First-principles data

gallium aluminum phosphide (GaAl3P4) (P-43m), Ru atom occupying an Al lattice site (Ru_Al), an ordered alloy by hybrid DFT (HSE06) -> Ru–P nearest-neighbour bond length for charge +1 2.27 Å, Ru displacement from the ideal lattice site, charge state +1 0.02 Å, Ru–P nearest-neighbour bond length for charge 0 2.29 Å, Ru displacement from the ideal lattice site, charge state 0 0.09 Å, Ru–P nearest-neighbour bond length for charge -2 2.34 Å, Ru displacement from the ideal lattice site, charge state -2 0.00 Å